Rb3Ac2NpS6 [#12] by r²SCAN+rVV10 -> net magnetization 0.00 Bohr magnetons per atom
UPu2S5 [Pnma] by r²SCAN -> net magnetization 1.50 Bohr magnetons per atom